crystal; space group; system; functional; remark; result
molybdenum monoarsenide (MoAs); P4/nmm; same cell size and shape as MoSi; DFT (LDA); -; "density of states within about 0.2 eV of the Fermi level 0.454 states/eV per atom; mean Fermi velocity 5.950 10⁵ m/s"
Ba3CuN2O; P4/mmm; -; LDA+U; doubtful: a missing or small moment may come from starting with too little spin, or none; density of states within about 0.2 eV of the Fermi level 0.456 states/eV per atom